Crystal & Space group & Case & Functional & Remark & Result & lab value \\
\hline
La4Pt2Pd2As3P & Imm2 & - & MACE-MPA-0 (machine-learned potential) & - & shear modulus (VRH average) 34.00 GPa; E_Hill 91.24 GPa; frequency of the highest optical mode at Γ in the computed cell 255.7 1/cm; enthalpy of mixing ΔH_mix from the P-6m2 end members La2PtPdP2 and La2PtPdAs2 3.240 meV atom⁻¹; VRH Poisson's ratio 0.342; polycrystalline P-wave velocity 4.035 km/s & - \\
V2InAlO8 & #12 & - & PBEsol & doubtful & direction-averaged hole mass m_h (harmonic mean) 1.975 mₑ & - \\
In2Co & #70 & (100) slab, 3.9-Å-thick slab & PBEsol & - & work function Φ 4.23 eV & - \\
In3AlSe6 & Cm & Hg substituting for In (4-fold site), 1 in 12 & r2SCAN+D3(BJ) & - & maximum local spin moment 0.153 μ_B & - \\
Ni2AgCuIn8 & P422 & (110) surface, 13.9 Å film & r2SCAN+rVV10 & - & D(E) averaged from about 0.2 eV below to about 0.2 eV above E_F 0.444 states/eV per atom & - \\
BaCs2I4 & #12 & (100) slab, 13.4-Å-thick slab & HSE06 & - & EA 1.52 eV & - \\
SnGa2Ag9 & #123 & - & TM & doubtful & D(E) averaged from about 0.4 eV below to about 0.4 eV above E_F 0.336 states/eV per atom & - \\
Ga5In3Se6S2 & #156 & neutral S-on-Se antisite defect (SSe) (site 1 of 6), 48-atom simulation cell & HSE06+D3(BJ) & - & calculated largest E_g near the Fermi energy 1.337 eV; calculated energy separation between the highest filled and lowest empty states 1.337 eV & - \\
NiCoPd2Sb8 & #2 & - & rVV10 & - & mean atomic volume 22.9 Å³/atom & - \\
AgPdLa2Ge2 & #187 & (11-20) slab, 4.4-Å-thick slab & r2SCAN+D3(BJ)+SOC & doubtful: it includes the strain energy of another functional's geometry & surface energy γ 1.34 J m⁻² & - \\
BaSrTaNbO6 & F-43m & - & HSE06 & - & calculated electronic band gap 0.00 eV & - \\
Ga2SeS & - & neutral Ga vacancy (next to 1 Ga, 2 S and 1 Se) in a sheet, 32-atom cell & HISS & doubtful & VBM depth below vacuum 6.43 eV & - \\
ZnPt2MgBa & #119 & Ir substitutional on Pt (IrPt), substitution level 1/10 & PET-OMAD-S (machine-learned potential) & - & substitution energy E_sub 1.32 eV & - \\
Pt5Pd3Cr2 & #6 & - & LDA & not the ground state; doubtful & enthalpy of formation -0.09 eV atom⁻¹ & - \\
ZrScMg & #129 & - & HSE06 & doubtful: it includes the strain energy of another functional's geometry & enthalpy of formation -0.03 eV atom⁻¹ & - \\
YBaSe2F & #123 & In substitutional on Y (InY), substitution level 1/8 & r2SCAN+D3(BJ)+SOC & doubtful: it includes the strain energy of another functional's geometry & substitution energy E_sub 4.73 eV & - \\
monoclinic Ga2S3 & - & - & LDA & - & enthalpy of formation -0.76 eV atom⁻¹ & formation enthalpy = -122.8 kcal/mol (298 K) \\
Pt8La2P & #8 & neutral La-on-Pt antisite defect (LaPt) (site 2 of 5), 33-atom simulation cell & HSE06 & - & D(E) averaged from about 0.4 eV below to about 0.4 eV above E_F 0.394 states/eV per atom & - \\
Sc3AsSe & #11 & - & HISS & - & calculated electronic band gap 0.00 eV & - \\
4Hc-TaSe2 & P63mc & I substituting for Se (site 2 of 4), 1 in 24 & r2SCAN+D3(BJ) & - & D(E) averaged from about 0.4 eV below to about 0.4 eV above E_F 0.620 states/eV per atom & - \\
RhKTe2 & #160 & - & SevenNet-l3i5 (machine-learned potential) & - & elastic stiffness c44 14.52 GPa; VRH Poisson's ratio 0.327; polycrystalline P-wave velocity 3.272 km/s; shear sound speed (polycrystalline) 1.660 km/s; Debye characteristic temperature from elastic data 180.5 K & - \\
Au2RhY & #123 & - & LDA & - & D(E) averaged from about 0.4 eV below to about 0.4 eV above E_F 0.188 states/eV per atom & - \\
BSiGeP & #81 & - & HSE06 & - & calculated electronic band gap 0.92 eV & - \\
SnPdAuAg & #156 & - & HSE06 & - & D(E) averaged from about 0.2 eV below to about 0.2 eV above E_F 0.288 states/eV per atom; average Fermi velocity 8.006 10⁵ m/s & - \\